Simulation summary

Task: estimate the HSE result for the Li–Fe complex (Li<sub>Ga</sub>–Fe<sub>Ga</sub>) in gallium nitride (charge 0, spin 5/2, about C1 symmetry, nucleus: Ga with 4 N at 1.93 to 1.96 Å, 3.2 Å from the atom with the most spin) (remark: the ground state is unsure; may be spin-contaminated).
Answer: quadrupole coupling eQVzz/h of ⁶⁹Ga 12.2 MHz, field-gradient asymmetry η 0.35, net spin on the atom (in its Voronoi cell) 0.018 electrons, net s spin on the atom (in its PAW sphere) 0.006 electrons, net p spin on the atom (in its PAW sphere) 0.017 electrons and net d spin on the atom (in its PAW sphere) -0.001 electrons

Q: What does r²SCAN on HSE06 geometries give for the Sc–Ga complex (Sc<sub>Zr</sub>–Ga<sub>Zr</sub>) in monoclinic zirconia (charge -1, spin 1/2, about C1 symmetry, nucleus: Ga with 6 O at 1.92 to 2.11 Å, part of the defect, 2.11 Å from the atom with the most spin) (remark: this charge is never the stable one)?
A: The quadrupole coupling eQVzz/h of ⁶⁹Ga is 19.0 MHz and the net spin on the atom (in its Voronoi cell) is -0.008 electrons.

Q: What does PBEsol on HSE06 geometries give for Ga-site Tc in β-gallium oxide (space group C2/m) (charge +1, spin 3/2, on the Ga site with 6 O at a mean 2.00 Å, about Cs symmetry, nucleus: Ga with 4 O at 1.82 to 1.86 Å, 3.38 Å from the atom with the most spin, mean of 2 alike, the higher in isotropic coupling's size of 2 such)?
A: The quadrupole coupling eQVzz/h of ⁶⁹Ga is 16.8 MHz and the net spin on the atom (in its Voronoi cell) is 0.008 electrons.